Simulation summary

| compound | space group | system | theory | remark | density of states within about 0.4 eV of the Fermi level [states/eV per atom] | spin polarisation near the Fermi level [%] | largest spin moment on one atom [μB] | energy relative to the unstrained cell [meV/atom] | mean in-plane stress, positive in tension [GPa] |
|---|---|---|---|---|---|---|---|---|---|
| Zr4Fe7Ge6 (zirconium iron germanide) | #229 | +4.5% biaxial strain in the (001) plane | DFT-PBEsol | doubtful | 0.824 | -27.59 | 1.388 | 50.76 | 11.71 |